First-principles data

When reacted GaEt3 (split into C4H10Ga (on O) and C2H5 (on Si)) on dried a-SiO2 with strained, exposed Si atoms and 1.4 free OH groups per nm² (adsorbate coverage of 0.69 per nm²) is calculated with r2SCAN on r2SCAN+rVV10 geometries (remark: one small patch, and a learned potential made the glass; the surface is metastable, as it has a lower form; other products may be lower), the ΔVL on adsorption with respect to the adsorbate-free substrate is -0.62 eV.
We ran r2SCAN on r2SCAN+rVV10 geometries on intact adsorbed HfBr4 on monoclinic HfO2(-111) hydroxylated to 2.3 bridged and 2.3 terminal OH groups/nm² (adsorbate coverage of 0.76 per nm²) (remark: at best metastable, as a reacted form is lower; a bond of the surface opens) and found that its ΔVL on adsorption with respect to the adsorbate-free substrate is 0.80 eV.
We ran r2SCAN on r2SCAN+rVV10 geometries on intact adsorbed NMe3 on pristine α-Al2O3(0001) (adsorbate coverage of 0.73 per nm²) and found that its ΔVL on adsorption with respect to the adsorbate-free substrate is -0.67 eV.
When intact adsorbed SF4 on bare Si(100), with buckled dimers (p(2×2)) (coverage 0.85 per nm²) is calculated with r2SCAN on r2SCAN+rVV10 geometries (remark: at best metastable, as a reacted form is lower), the ΔVL on adsorption with respect to the adsorbate-free substrate is 0.66 eV.
When the adsorbed product of the step Ru(dmbd)(CO)3 → Ru(dmbd)(CO)2* + CO (dmbd = 2,3-dimethylbutadiene) on NH2/NH-terminated β-Si3N4(0001) with 6.0 NH2 nm⁻² and 6.0 NH nm⁻² (adsorbate coverage of 0.67 per nm²) is calculated with r2SCAN on r2SCAN+rVV10 geometries (remark: the product may have lower forms), the ΔVL on adsorption with respect to the adsorbate-free substrate is 0.61 eV.
We ran r2SCAN on r2SCAN+rVV10 geometries on reacted AlMe3 (split into C2H6Al (on Ge and Si) and CH3 (on Si)) on bare Si0.5Ge0.5(100), with buckled dimers (p(2×2)) (coverage 0.82 per nm²) (remark: one random arrangement of the alloy; other products may be lower) and found that its ΔVL on adsorption with respect to the adsorbate-free substrate is -0.77 eV.
When intact adsorbed CO on amorphous InGaZnO4 with 6.9 OH groups/nm² (adsorbate coverage of 0.86 per nm²) is calculated with r2SCAN on r2SCAN+rVV10 geometries (remark: one small patch, and a learned potential made the glass; the surface is metastable, as it has a lower form; at best metastable, as a reacted form is lower; a bond of the surface opens), the ΔVL on adsorption with respect to the adsorbate-free substrate is 0.35 eV.